| Crystal | Case | Method | Remark | Result |
|---|---|---|---|---|
| rock-salt NbC | at the r2SCAN equilibrium geometry | LAK + Boltzmann transport with a constant mean free path | not checked against measurements | three-axis average of the transverse orbital MR at a field-mean free path product of 100 T nm 0.25 %; three-axis average of the transverse orbital MR at a field-mean free path product of 1000 T nm 11 %; longitudinal orbital magnetoresistance Δρ/ρ at Bℓ = 100 T nm, averaged over three axes 0.090 %; longitudinal orbital magnetoresistance Δρ/ρ at Bℓ = 1000 T nm, averaged over three axes 2.9 % |
| low-density amorphous structure of InGaZnO4 at 4.75 grams per cubic centimetre | O atom (bonded to 1 In and 2 Ga; 3.46 Å from the defect) at interstitial H (charge +1; as a hydroxyl; nearest metals Zn at 2.4 Å, In at 2.5 Å, Zn at 2.8 Å, Zn at 2.9 Å and Ga at 3.2 Å) | LAK on r2SCAN geometries | such values missed their lab check; a learned potential made the glass; includes a lasting rearrangement of the glass | nuclear quadrupole coupling constant C_Q of ¹⁷O 4.36 MHz |
| amorphous HfO2 with 6.7 OH per nm² | MoCl5 adsorbed on a full inhibitor layer of aniline (bound by aniline + OH* → C6H6N* + H2O; 4.2 per nm²), less one molecule per cell,, 1.19 nm² cell | optB88-vdW//r2SCAN+rVV10 | not checked against measurements; includes a rearrangement of the surface; one patch of a glass that a learned potential made | adsorption energy of the intact molecule, negative when bound -1.59 eV |
| amorphous In-Ga-Zn oxide (In:Ga:Zn = 2:1:1) | Ga atom (bonded to 4 O; to 5 O without the defect; 3.41 Å from the defect) at interstitial H (charge +1; as a hydroxyl; nearest metals In at 2.7 Å, In at 2.7 Å, In at 2.8 Å, In at 3.2 Å and Ga at 3.4 Å) | r2SCAN | such values missed their lab check; a learned potential made the glass | ⁷¹Ga quadrupolar coupling constant C_Q 11.6 MHz; electric field gradient asymmetry parameter 0.65 |
| the reaction Ir(C2H4)(CO)3* → Ir(CO)3* + C2H4* on Al/Ir-terminated IrAl(110) | - | RPBE//rev-vdW-DF2 | this method puts whole depositions too far uphill | ΔE_rxn (species adsorbed separately) -0.54 eV |
| Gd-doped polar orthorhombic ZrO2 (Pca2₁) with Gd on 6.25% of cation sites and charge-compensating vacancies on 1.56% of O sites | in-plane lattice fixed to the polar phase's (001) plane at -1% biaxial strain, most stable orientation of this phase, one Zr30Gd2O63 special quasirandom structure | PBEsol | not checked against measurements | energy referenced to the polar Pca21 film 0.0 meV per formula unit |
| the gas-phase reaction ZnBr2 + NH3 → ZnBr(NH2) + HBr | - | PBE0-D3(BJ) | not checked against measurements | reaction enthalpy change, ΔH_rxn (298 K) 122.1 kJ/mol; ΔS_rxn at 298 K and 1 bar 18 J/(mol K) |
| unpassivated silicon (100) in the p(2×2) tilted-dimer structure | surface Si atom (bonded to 3 Si, and to N of the adsorbate; 0.4 Å below the adsorbate-free surface's top heavy atom) beside intact adsorbed tBuNH2, adsorbed at an areal density of 0.85/nm² | HSE06 ΔSCF on r2SCAN+rVV10 geometries | - | Si 2p3/2 binding energy (referenced to the vacuum level of the adsorbate-free surface, calibrated to one measured line) 105.10 eV; Si 2p3/2 core-level shift with respect to the substrate line 0.80 eV |